Computed values

Q: What does r2SCAN with a full core hole give for an O atom (neighbours Ga at 1.81 Å (which has 4 O), Zn at 1.93 Å (4 O), Zn at 2.00 Å (4 O)) in amorphous InGaZnO4 (defect-free, quenched sample 7, 1 eV broadening, energy scale calibrated to ZnO's measured peak) (remark: not checked against measurements; a learned potential made the glass)?
A: The O K-edge XANES peak height (absolute cross section, peak 1 of 2) is 1.22 Mb and the oxygen K-edge photoabsorption cross section at peak 2 of 2 is 0.41 Mb.

Task: estimate the r2SCAN with half a core hole result for an O atom (neighbours In at 2.04 Å (which has 5 O), In at 2.14 Å (6 O), In at 2.17 Å (6 O)) in non-crystalline In–Ga–Zn oxide with [In]:[Ga]:[Zn] = 10:1:1 (quenched structure 3 without defects, reorganized into a lower-energy form, spectrum broadened by 1 eV, energy scale aligned using the measured ZnO peak) (remark: not checked against measurements; a learned potential made the glass).
Answer: O K-edge XANES peak height (absolute cross section, peak 1 of 3) 1.13 Mb, oxygen K-edge photoabsorption cross section at peak 2 of 3 0.87 Mb and σ_peak (O K-edge XAS, peak 3 of 3) 0.92 Mb

Q: What does LAK with a full core hole on r2SCAN geometries give for an O atom (of a hydroxyl; neighbours Zn at 2.03 Å (which has 4 O), In at 2.36 Å (6 O), In at 2.39 Å (6 O); H at 0.969 Å; 0.97 Å from the defect) at interstitial H (charge +1; as a hydroxyl; nearest metals Zn at 2.4 Å, In at 2.7 Å, Ga at 2.8 Å, In at 2.8 Å and Zn at 3.0 Å) in non-crystalline In–Ga–Zn oxide with [In]:[Ga]:[Zn] = 5:1:3 (spectral broadening 1 eV, measured ZnO peak used as the energy calibration standard) (remark: not checked against measurements; a learned potential made the glass)?
A: The O K-edge XANES peak height (absolute cross section, peak 1 of 2) is 1.30 Mb and the oxygen K-edge photoabsorption cross section at peak 2 of 2 is 0.79 Mb.

Task: estimate the r2SCAN with a full core hole result for an O atom (neighbours Ga at 1.87 Å (which has 4 O), Ga at 1.89 Å (4 O), Ga at 1.90 Å (5 O); 2.65 Å from the defect) at an O vacancy (charge 0; the missing O was bonded to 3 Ga; nearest metals Ga at 1.5 Å, Ga at 1.6 Å, Ga at 2.5 Å, Ga at 3.3 Å and Ga at 3.3 Å) in Ga2O3 (amorphous) (spectral broadening 1 eV, measured ZnO peak used as the energy calibration standard) (remark: not checked against measurements; a learned potential made the glass).
Answer: O K-edge XANES peak height (absolute cross section, peak 1 of 4) 1.58 Mb, oxygen K-edge photoabsorption cross section at peak 2 of 4 0.70 Mb, σ_peak (O K-edge XAS, peak 3 of 4) 0.67 Mb and photoabsorption cross-section σ at O K-edge peak 4 of 4 0.38 Mb

Task: estimate the r2SCAN with half a core hole result for an O atom (neighbours Zn at 1.98 Å (which has 5 O), Zn at 2.05 Å (4 O), In at 2.08 Å (6 O), In at 2.11 Å (5 O)) in amorphous indium zinc oxide with an atomic In:Zn ratio of 1:1 (quenched, defect-free, sample ID 2, 1 eV broadening applied, energy calibrant: measured ZnO peak) (remark: not checked against measurements; a learned potential made the glass).
Answer: O K-edge XANES peak height (absolute cross section, peak 1 of 3) 0.76 Mb, oxygen K-edge photoabsorption cross section at peak 2 of 3 0.72 Mb and σ_peak (O K-edge XAS, peak 3 of 3) 1.28 Mb

Task: estimate the r2SCAN with half a core hole result for an O atom (neighbours Ga at 1.94 Å (which has 4 O), Zn at 2.06 Å (5 O), In at 2.07 Å (6 O), In at 2.23 Å (5 O)) in non-crystalline In–Ga–Zn oxide with [In]:[Ga]:[Zn] = 2:1:1 (quenched, defect-free, sample ID 4, 1 eV broadening applied, energy calibrant: measured ZnO peak) (remark: not checked against measurements; a learned potential made the glass).
Answer: O K-edge XANES peak height (absolute cross section, peak 1 of 3) 0.83 Mb, oxygen K-edge photoabsorption cross section at peak 2 of 3 0.91 Mb and σ_peak (O K-edge XAS, peak 3 of 3) 1.19 Mb

Task: estimate the r2SCAN with half a core hole result for the mean spectrum of 8 random O atoms in amorphous In-Ga oxide (In:Ga = 1:1) (defect-free, quenched sample 3, 1 eV broadening, energy scale calibrated to ZnO's measured peak) (remark: not checked against measurements; a learned potential made the glass).
Answer: O K-edge XANES peak height (absolute cross section, peak 1 of 4) 0.99 Mb, oxygen K-edge photoabsorption cross section at peak 2 of 4 0.97 Mb, σ_peak (O K-edge XAS, peak 3 of 4) 0.89 Mb and photoabsorption cross-section σ at O K-edge peak 4 of 4 0.42 Mb

Task: estimate the r2SCAN with a full core hole result for an O atom (neighbours In at 2.05 Å (which has 5 O), In at 2.11 Å (6 O), In at 2.22 Å (6 O)) in amorphous In-Ga-Zn oxide (In:Ga:Zn = 4:1:1) (defect-free, quenched sample 2, 1 eV broadening, energy scale calibrated to ZnO's measured peak) (remark: not checked against measurements; a learned potential made the glass).
Answer: O K-edge XANES peak height (absolute cross section, peak 1 of 3) 0.90 Mb, oxygen K-edge photoabsorption cross section at peak 2 of 3 0.76 Mb and σ_peak (O K-edge XAS, peak 3 of 3) 0.34 Mb

Q: What does LAK with a full core hole on r2SCAN geometries give for an O atom (neighbours Ga at 1.85 Å (which has 4 O), In at 2.15 Å (6 O), In at 2.18 Å (6 O); 3.21 Å from the defect) at an O vacancy (charge 0; the missing O was bonded to 2 In and 1 Ga; nearest metals Ga at 1.6 Å, In at 1.9 Å, In at 2.6 Å, In at 3.5 Å and In at 3.7 Å) in non-crystalline In–Ga–Zn oxide with [In]:[Ga]:[Zn] = 3:1:1 (spectral broadening 1 eV, measured ZnO peak used as the energy calibration standard) (remark: not checked against measurements; a learned potential made the glass; it may ionize in a larger cell)?
A: The O K-edge XANES peak height (absolute cross section, peak 1 of 3) is 1.28 Mb, the oxygen K-edge photoabsorption cross section at peak 2 of 3 is 0.64 Mb and the σ_peak (O K-edge XAS, peak 3 of 3) is 0.61 Mb.

Q: What does r2SCAN with half a core hole give for an O atom (neighbours Ga at 1.86 Å (which has 5 O), Zn at 1.96 Å (4 O), In at 2.08 Å (6 O); 2.16 Å from the defect) at an O vacancy (charge +2; the missing O was bonded to 2 In and 1 Ga; nearest metals In at 2.2 Å, In at 2.5 Å, Ga at 3.0 Å, Ga at 3.1 Å and In at 3.3 Å) in non-crystalline In–Ga–Zn oxide with [In]:[Ga]:[Zn] = 3:1:2 (spectral broadening 1 eV, measured ZnO peak used as the energy calibration standard) (remark: not checked against measurements; a learned potential made the glass; includes a lasting rearrangement of the glass)?
A: The O K-edge XANES peak height (absolute cross section, peak 1 of 2) is 1.12 Mb and the oxygen K-edge photoabsorption cross section at peak 2 of 2 is 0.97 Mb.

Task: estimate the r2SCAN with a full core hole result for an O atom (neighbours Ga at 1.85 Å (which has 4 O), Zn at 2.01 Å (4 O), Zn at 2.01 Å (5 O), Zn at 2.03 Å (4 O)) in non-crystalline In–Ga–Zn oxide with [In]:[Ga]:[Zn] = 1:1:4 (quenched, defect-free, sample ID 4, 1 eV broadening applied, energy calibrant: measured ZnO peak) (remark: not checked against measurements; a learned potential made the glass).
Answer: O K-edge XANES peak height (absolute cross section, peak 1 of 2) 1.09 Mb and oxygen K-edge photoabsorption cross section at peak 2 of 2 1.07 Mb

Q: What does r2SCAN with half a core hole give for an O atom (neighbours Ga at 1.85 Å (which has 4 O), Zn at 1.91 Å (4 O), Zn at 2.05 Å (5 O), Zn at 2.08 Å (5 O)) in non-crystalline In–Ga–Zn oxide with [In]:[Ga]:[Zn] = 2:1:2 (quenched, defect-free, sample ID 3, 1 eV broadening applied, energy calibrant: measured ZnO peak) (remark: not checked against measurements; a learned potential made the glass)?
A: The O K-edge XANES peak height (absolute cross section, peak 1 of 2) is 1.46 Mb and the oxygen K-edge photoabsorption cross section at peak 2 of 2 is 0.67 Mb.

Q: What does r2SCAN with half a core hole give for an O atom (neighbours Ga at 1.97 Å (which has 5 O), Zn at 2.06 Å (5 O), In at 2.11 Å (5 O), In at 2.24 Å (6 O); 2.59 Å from the defect) at an O vacancy (charge 0; the missing O was bonded to 3 In and 1 Zn; nearest metals In at 1.5 Å, Zn at 1.8 Å, In at 2.3 Å, In at 2.9 Å and Zn at 3.3 Å) in non-crystalline In–Ga–Zn oxide with [In]:[Ga]:[Zn] = 5:1:6 (spectral broadening 1 eV, measured ZnO peak used as the energy calibration standard) (remark: not checked against measurements; a learned potential made the glass)?
A: The O K-edge XANES peak height (absolute cross section, peak 1 of 2) is 1.07 Mb and the oxygen K-edge photoabsorption cross section at peak 2 of 2 is 0.53 Mb.

Task: estimate the r2SCAN with a full core hole result for an O atom (neighbours Zn at 1.94 Å (which has 5 O), In at 2.08 Å (5 O), In at 2.16 Å (6 O)) in amorphous indium zinc oxide with an atomic In:Zn ratio of 1:3 (quenched, defect-free, sample ID 2, 1 eV broadening applied, energy calibrant: measured ZnO peak) (remark: not checked against measurements; a learned potential made the glass).
Answer: O K-edge XANES peak height (absolute cross section, peak 1 of 3) 0.79 Mb, oxygen K-edge photoabsorption cross section at peak 2 of 3 0.96 Mb and σ_peak (O K-edge XAS, peak 3 of 3) 0.36 Mb

Task: estimate the r2SCAN with half a core hole result for an O atom (neighbours Ga at 1.82 Å (which has 4 O), Zn at 1.95 Å (4 O), In at 2.23 Å (5 O)) in non-crystalline In–Ga–Zn oxide with [In]:[Ga]:[Zn] = 4:2:3 (quenched, defect-free, sample ID 2, 1 eV broadening applied, energy calibrant: measured ZnO peak) (remark: not checked against measurements; a learned potential made the glass).
Answer: O K-edge XANES peak height (absolute cross section, peak 1 of 3) 1.17 Mb, oxygen K-edge photoabsorption cross section at peak 2 of 3 0.77 Mb and σ_peak (O K-edge XAS, peak 3 of 3) 0.53 Mb

Q: What does r2SCAN with half a core hole give for an O atom (neighbours In at 2.04 Å (which has 6 O), In at 2.07 Å (6 O), In at 2.12 Å (6 O)) in amorphous indium gallium oxide with an atomic In:Ga ratio of 3:1 (quenched, defect-free, sample ID 3, 1 eV broadening applied, energy calibrant: measured ZnO peak) (remark: not checked against measurements; a learned potential made the glass)?
A: The O K-edge XANES peak height (absolute cross section, peak 1 of 3) is 1.13 Mb, the oxygen K-edge photoabsorption cross section at peak 2 of 3 is 0.71 Mb and the σ_peak (O K-edge XAS, peak 3 of 3) is 0.91 Mb.

Q: What does r2SCAN with a full core hole give for an O atom (neighbours In at 2.06 Å (which has 4 O), In at 2.21 Å (4 O), In at 2.24 Å (5 O); 2.84 Å from the defect) at an O vacancy (charge 0; the missing O was bonded to 3 In; nearest metals In at 1.7 Å, In at 2.0 Å, In at 2.6 Å, In at 3.8 Å and In at 3.8 Å) in In2O3 (amorphous) (spectral broadening 1 eV, measured ZnO peak used as the energy calibration standard) (remark: not checked against measurements; a learned potential made the glass; it may ionize in a larger cell)?
A: The O K-edge XANES peak height (absolute cross section, peak 1 of 6) is 0.66 Mb, the oxygen K-edge photoabsorption cross section at peak 2 of 6 is 0.81 Mb, the σ_peak (O K-edge XAS, peak 3 of 6) is 0.71 Mb, the photoabsorption cross-section σ at O K-edge peak 4 of 6 is 0.50 Mb, the photoabsorption cross-section σ at O K-edge peak 5 of 6 is 0.45 Mb and the photoabsorption cross-section σ at O K-edge peak 6 of 6 is 0.37 Mb.